Computed values

r2SCAN run on ScMn6Sn6 (P6/mmm) finished: shear modulus = 50 GPa, Young's modulus = 119 GPa